* reaction tmm* + O* → CH2C(CH)CH2* + OH* on Mo(111), tmm: trimethylenemethane: harmonic transition-state theory on r2SCAN+rVV10//rev-vdW-DF2 (remark: the same calculation in rev-vdW-DF2 missed its lab check on barriers) log10 of the forward rate coefficient in s⁻¹ per surface site at 200 °C, for unit coverages of the reactants 1.5, log10 of the forward rate coefficient in s⁻¹ per surface site at 300 °C, for unit coverages of the reactants 3.4, log10 of the forward rate coefficient in s⁻¹ per surface site at 400 °C, for unit coverages of the reactants 4.7, log10 of the reverse rate constant in s⁻¹ at 300 °C, per site at unit coverages 8.5
* Ru(0001) surface reaction step Al(CH₃)₂(s) + RuF₅(s) → Al(CH₃)₂F(s) + RuF₄(s), with (s) denoting an adsorbed surface species: harmonic transition-state theory on r2SCAN+rVV10//rev-vdW-DF2 (remark: the same calculation in rev-vdW-DF2 missed its lab check on barriers; only an estimate, as no saddle converged; a reactant or product has no intact minimum) log10 of the forward rate coefficient in s⁻¹ per surface site at 200 °C, for unit coverages of the reactants 13.0, log10 of the forward rate coefficient in s⁻¹ per surface site at 300 °C, for unit coverages of the reactants 13.1, log10 of the forward rate coefficient in s⁻¹ per surface site at 400 °C, for unit coverages of the reactants 13.1
* the reaction Ir(acac)(CO)2* → Ir(CH3C(O)CC(CH3)O)(CO)2* + H* on Ir(111) precovered with 5.0 O per nm², 1.61 nm² cell, acac: acetylacetonate: harmonic transition-state theory on optB88-vdW//rev-vdW-DF2 (remark: the same calculation in rev-vdW-DF2 missed its lab check on clean surfaces' barriers) 200 °C forward rate constant, log10(k/s⁻¹) -2.3, 300 °C forward rate constant, log10(k/s⁻¹) 0.3, 400 °C forward rate constant, log10(k/s⁻¹) 2.1, log10 of the reverse rate constant in s⁻¹ at 300 °C, per site at unit coverages -0.6, common logarithm of the reaction probability per surface collision from the gas phase at 300 °C, layer blocking not included 0.0
* elementary step cyclo[C(CH₃)CH₂CH₂CH₂CH₂]* → cyclo[C(CH₃)CH₂CH₂CH₂CH]* + H* on the Rh(111) surface: harmonic transition-state theory on r2SCAN+rVV10//rev-vdW-DF2 (remark: the same calculation in rev-vdW-DF2 missed its lab check on barriers; the slab's lower magnetic state isn't used) 200 °C forward rate constant, log10(k/s⁻¹) 10.7, 300 °C forward rate constant, log10(k/s⁻¹) 11.1, 400 °C forward rate constant, log10(k/s⁻¹) 11.3, log10 of the reverse rate constant in s⁻¹ at 300 °C, per site at unit coverages 4.8